DFT results

KTaB₂O₆ (Pmn2₁) was studied in r2SCAN meta-GGA, where its theoretical bandgap energy equals 4.2 eV.